DFT results

formula & case & method & remark & result \\
\hline
bare (110) face of tungsten & reaction Mo(PhEt)2 → C16H19Mo* + H* (by C-H scission; Mo(PhEt)2 = bis(ethylbenzene)molybdenum) at a full inhibitor layer of aniline (bound by aniline → C6H6N* + ½ H2; 2.7 per nm²), surface cell area 1.48 nm² & r2SCAN+rVV10 & - & Bader partial charge on the reacting C atom in the transition-state structure -0.20 e; Bader partial charge on the reacting H atom in the transition-state structure -0.13 e \\
hydroxylated monoclinic HfO$_{2}$($\bar{1}$11) surface with 2.3 terminal and 2.3 bridging OH groups per nm² & reaction [C6H6N]* + HfCl4 → Cl* + [C6H6N]HfCl3 at a full inhibitor layer of aniline (bound by aniline + OH* → C6H6N* + H2O; 4.6 per nm²), lateral cell area 1.31 nm², under 10 Pa of gas & transition-state theory on rev-vdW-DF2//r2SCAN+rVV10 & not checked against measurements; a higher saddle may lie on the way; an unconfirmed saddle; with estimated vibrations & log10(net TOF / s⁻¹) at 150 °C, without competing reactions -34.5; log10(net TOF / s⁻¹) at 250 °C, without competing reactions -28.2; log10(net TOF / s⁻¹) at 350 °C, without competing reactions -23.9 \\
amorphous SiO$_{2}$ at 4.1 OH·nm⁻² bearing the O-Ru(EtCp)* species left when Ru(EtCp)(NC4H4) reacts with O-H* and loses its pyrrolyl ligand as pyrrole & reaction Ru(EtCp)* + H2 → RuH(EtCp)* + H* (with that H on an atom that held the fragment), lateral cell area 1.45 nm², under 10 Pa of gas & transition-state theory on optB88-vdW//r2SCAN+rVV10 & not checked against measurements; no saddle was found; one patch of a glass that a learned potential made; the precursor's own reaction is doubtful; the product can fall back, so it assumes a further step that takes 1 s; the slab has a lower form & log10(net TOF / s⁻¹) at 150 °C, without competing reactions -18.2; log10(net TOF / s⁻¹) at 250 °C, without competing reactions -16.8; log10(net TOF / s⁻¹) at 350 °C, without competing reactions -15.8; log10(net TOF / s⁻¹) at 450 °C, without competing reactions -15.1 \\
amorphous Al2O3 with 7.2 OH per nm² & reaction [C6H5N]H* + ZnEt2 → [C6H5N]ZnEt* + C2H6 (ZnEt2 = diethylzinc) at a full inhibitor layer of aniline (bound by aniline + OH* → C6H6N* + H2O; 4.5 per nm²), less one molecule per cell,, 1.11 nm² cell, gas at 10 Pa & transition-state theory on optB88-vdW//r2SCAN+rVV10 & not checked against measurements; an unconfirmed saddle; crowded by its periodic images; one patch of a glass that a learned potential made; the separated products may be too high; the slab has a lower form; with estimated vibrations & log10(net TOF / s⁻¹) at 150 °C, without competing reactions -12.1; log10(net TOF / s⁻¹) at 250 °C, without competing reactions -10.2; log10(net TOF / s⁻¹) at 350 °C, without competing reactions -8.8 \\
bare (10$\bar{1}$0) face of ruthenium & reaction Ru(EtCp)2 → C14H17Ru* + H* (by C-H scission; Ru(EtCp)2 = bis(ethylcyclopentadienyl)ruthenium) at a full inhibitor layer of aniline (bound by aniline → C6H6N* + ½ H2; 3.3 per nm²), surface cell area 0.92 nm² & r2SCAN+rVV10 & r2SCAN+rVV10's magnetism here may be an artefact; the inhibitors move aside, over an unknown barrier & Bader partial charge on the reacting Ru atom in the transition-state structure 0.30 e; Bader partial charge on the reacting C atom in the transition-state structure -0.17 e; Bader partial charge on the reacting H atom in the transition-state structure -0.06 e \\
bare (111) face of copper & Co(CO)3(NO) adsorbed on a full inhibitor layer of butanethiol (bound by BuSH → C4H9S* + ½ H2; 6.1 per nm²), less one molecule per cell,, lateral cell area 1.48 nm², under 10 Pa of gas & transition-state theory on optB88-vdW//r2SCAN+rVV10 & not checked against measurements; with estimated vibrations & log10(θ) at adsorption-desorption equilibrium for the intact molecule, 250 °C, reactions ignored -7.4 \\
amorphous WO$_{3}$, OH coverage 4.1 nm⁻² (native WOx model) & reaction Mo(cht)(CO)3 → C10H7MoO3* + H* (by C-H scission; Mo(cht)(CO)3 = tricarbonyl(cycloheptatriene)molybdenum), surface cell area 1.46 nm² & HSE06-D3(BJ)//r2SCAN+rVV10 & not checked against measurements; one patch of a glass that a learned potential made & ΔE, separated reactants → adsorbed products 0.19 eV \\
model of the native oxide film on cobalt, wurtzite CoO(0001) with bridging OH at a surface density of 5.7 nm⁻² & reaction O-[C6H11]* + Ru(EtCp)2 → O-Ru(EtCp)* + [C6H11]EtCp* (Ru(EtCp)2 = bis(ethylcyclopentadienyl)ruthenium) at a full inhibitor layer of 3-hexyne (bound by hexyne + H* → C6H11*; 2.8 per nm²), less one molecule per cell,, lateral cell area 1.40 nm², under 10 Pa of gas & transition-state theory on rev-vdW-DF2//r2SCAN+rVV10 & not checked against measurements; a higher saddle may lie on the way; an unconfirmed saddle; this method nearly closes the oxide's gap; with estimated vibrations & log10 of the rate constant from the adsorbed state in s⁻¹ at 250 °C -17.1 \\